Calculated properties

Crystal; Case; Method; Remark; Distance from Mo to its nearest atom [Å]
Mo interstitial in hydrogenated amorphous silicon carbonitride (a-SiCN:H, 21 at.% H); net charge +2, mean of per-cell minimum-energy sites; r²SCAN; "this method missed its lab check; the glass is a bond-switching model; the guest binds to a flaw of the glass in some cells"; 1.85
Mo interstitial in a-TiSi2O6; net charge +3, mean of per-cell minimum-energy sites; r²SCAN; "this method missed its lab check; a learned potential made the glass"; 1.99